Computed values

crystal  symmetry  system  method  remark  trapping energy [eV]
delafossite copper aluminum dioxide  #166  self-localized hole  DFT-r2SCAN  no self-trapped carrier was found  0.00
half-Heusler NbRuSb  -  excess electron self-trapped as a small polaron  DFT-r2SCAN  no self-trapped carrier was found  0.00